{"formula": "clean monoclinic ZrO2(-111) slab", "case": "surface Zr atom (bonded to 6 O, and to N of the adsorbate; 1.1 Å below the adsorbate-free surface's top heavy atom) beside intact adsorbed NH3, coverage 0.75 per nm²", "xc": "r2SCAN+rVV10", "shortest bond length Zr-O [Å]": 2.09, "longest bond length Zr-O [Å]": 2.31, "bond length Zr-N (to the adsorbate) [Å]": 2.38}